Simulation summary

Q: What does r²SCAN give for corundum-type Ti2O3?
A: The bulk modulus is 231 GPa.
When it is measured, the bulk modulus is 206.1 GPa (α-Al2O3 type, 300 K, isothermal, Hill average of single-crystal constants, ultrasonic pulse).

Q: What does r²SCAN give for corundum-type Mg4Ta2O9?
A: The bulk modulus is 163 GPa.

Task: estimate the r²SCAN+U result for orthorhombic La2CoO4 (Cmce, orthorhombic).
Answer: bulk modulus 135 GPa

Q: What does r²SCAN give for Y2TiO2N2 (R3m, rhombohedral)?
A: The bulk modulus is 184 GPa.

Task: estimate the r²SCAN+rVV10 result for LiGaSn7 intermetallic (P-43m, cubic).
Answer: bulk modulus 46 GPa

Q: What does r²SCAN give for Si2O3F2 (P6mm, hexagonal)?
A: The bulk modulus is 45 GPa.

Q: What does r²SCAN give for the calcium iron copper arsenide CaFeCuAs2 (P3m1, trigonal)?
A: The bulk modulus is 70 GPa.

Task: estimate the r²SCAN result for the iron palladium aluminum boride FePd6AlB (P4, tetragonal).
Answer: bulk modulus 178 GPa

Q: What does r²SCAN give for the magnesium tungsten nitride Mg3W7N12 (P-31m, trigonal)?
A: The bulk modulus is 281 GPa.

Q: What does r²SCAN give for VPd5Te (P4/mmm)?
A: The bulk modulus is 142 GPa.

Q: What does PBEsol give for Co3Al2 intermetallic (I4/mmm, tetragonal)?
A: The bulk modulus is 191 GPa.

Q: What does r²SCAN give for MoCrAl4 (Pmmm)?
A: The bulk modulus is 115 GPa.

Q: What does r²SCAN give for the titanium carbide TiC6 (P6/mmm, hexagonal)?
A: The bulk modulus is 237 GPa.

Q: What does r²SCAN give for the barium iridium oxide Ba3IrO6 (P2_1/c, monoclinic)?
A: The bulk modulus is 102 GPa.

Task: estimate the r²SCAN result for Co2Sn13 intermetallic (P-1, triclinic).
Answer: bulk modulus 54 GPa

Task: estimate the r²SCAN+rVV10 result for the cesium magnesium telluride Cs2Mg3Te4 (Ibam, orthorhombic).
Answer: bulk modulus 20 GPa